With PBEsol, we obtain for AgAuSn8 (C222, no. 21) a volume of 24.9 Å³/atom.
With PET-OMat-S (machine-learned potential), we obtain for Ni2AlO4 (Fd-3m) a volume of 9.8 Å³/atom.